Computed values

formula; symmetry; system; functional; remark; result
monoclinic hafnium(IV) oxide; P21/c, no. 14; (W_Hf + Ba_Hf) complex, q = -2, S = 1, approximate C1 symmetry; r2SCAN on HSE06 geometries; -; "integrated spin density summed over all Ba sites 0.00 electrons; integrated spin density summed over all Hf sites 0.10 electrons; integrated spin density summed over all O sites 0.47 electrons; integrated spin density summed over all W sites 1.42 electrons"
monoclinic zirconium(IV) oxide; P21/c, no. 14; Ba_Zr, defect charge -1, electron spin 1/2, point symmetry ~C1; HSE06; this charge is never the stable one; "integrated spin density summed over all Ba sites 0.02 electrons; integrated spin density summed over all O sites 1.01 electrons; integrated spin density summed over all Zr sites -0.03 electrons"